Calculated properties

[HSE06 hybrid DFT] Ge, C(Ge)-V(Ge) pair, at the measured lattice, charge -2, C3v symmetry, local vibrational mode: the only one, 2-fold degenerate: harmonic vibrational frequency (64-site supercell, single k-point) = 620 cm-1